Computed values

r2SCAN run on monoclinic CaMgCu [P21/c, #14] finished: mean Ca Bader volume = 16.0 Å³, mean Mg Bader volume = 15.4 Å³, mean Cu Bader volume = 37.6 Å³
r2SCAN+rVV10 run on trigonal CsLiPtCl6 [P312, #149] finished: mean Cs Bader volume = 38.5 Å³, mean Li Bader volume = 3.5 Å³, mean Pt Bader volume = 14.2 Å³, mean Cl Bader volume = 30.1 Å³